Computed values

1. ordered Ca₀.₅Ba₀.₅S in #166: PBEsol formation energy per atom -2.14 eV atom⁻¹
2. Ti₃Ta₅C₄ in #156, -2% (0001) biaxial strain: r2SCAN ε_⊥ (normal to the (0001) plane) 1.093 %
3. Si₆C₅Ge in #8, uniaxial strain ∥ [001]: +0.8%: PBEsol DOS within ~0.4 eV of E_F 0.086 states/eV per atom, E_strained − E_unstrained 0.642 meV atom⁻¹, axial stress under uniaxial loading (tensile positive) 2.199 GPa
4. Zn₃SeTe₂ in #156: HSE06 computed lowest direct bandgap 1.663 eV
5. ordered GeS₀.₂₅Se₀.₇₅ in #6, -2.4% biaxial strain in (001), no Poisson relaxation: HSE06@PBE computed lowest direct bandgap 1.181 eV
6. YInSi₂O₇ in #5, -3% strain along [001], no Poisson relaxation: PBE harmonic mean of the directional hole effective masses 2.250 m₀, E_strained − E_unstrained 7.562 meV atom⁻¹, axial stress under uniaxial loading (tensile positive) -5.939 GPa
7. TaMoS₄ in #187: LDA volume per atom 17.6 A^3/atom
8. Mg₂Zn₃CdO₆ in #8, +3% strain along [010], no Poisson relaxation: PBEsol E_strained − E_unstrained 5.930 meV atom⁻¹, axial stress under uniaxial loading (tensile positive) 5.241 GPa
9. ordered In₀.₂₅Ga₀.₅Al₀.₂₅Sb in #6: LDA (remark: without LO-TO splitting) highest-frequency Γ mode without LO–TO splitting 316 1/cm
10. SiO₂ in #20, uniaxial strain ∥ [001]: +1%: BKS (force field) E_strained − E_unstrained 0.380 meV atom⁻¹, axial stress under uniaxial loading (tensile positive) 0.795 GPa
11. Pb₄Sn₃Se₇ in #166, +2% biaxial strain in (0001), no Poisson relaxation: MACE-MPA-0 (machine-learned potential) E_strained − E_unstrained 6.893 meV atom⁻¹, average in-plane stress (tensile positive) 1.822 GPa
12. 3C-SiC in F-43m, -1.5% uniaxial strain along [001], other dimensions held: HSE06@PBE computed lowest direct bandgap 5.747 eV [measured: unstrained SiC (cubic, F-43m): smallest direct gap 6.0 eV (300 K)]
13. ordered SnS₀.₅Te₀.₅ in #166: PBEsol compression modulus 53 GPa
14. Lu₃PbS₄ in #221: SevenNet-0 (machine-learned potential) formation energy per atom -1.42 eV atom⁻¹
15. ordered Zn₀.₂₅Cd₀.₇₅Se in #121: PBE+D2 computed E_gap 0.67 eV
16. Ga5BN4As2 in P3m1: PET-MAD-S 1.6 (machine-learned potential) formation energy per atom -0.34 eV atom⁻¹